Computed values

crystal; symmetry; system; method; remark; result
Ge3Si; P-4m2; (001) plane strained biaxially by -1.5%; DFT (r2SCAN); -; atomic volume 22 Å3/atom
ScGaAl2N4; P-42m; biaxially strained by +3.6% in the (001) plane, cell otherwise fixed; MACE-MPA-0 (machine-learned potential); without LO-TO splitting; highest phonon wavenumber at q = 0 (without LO–TO splitting) 640 1/cm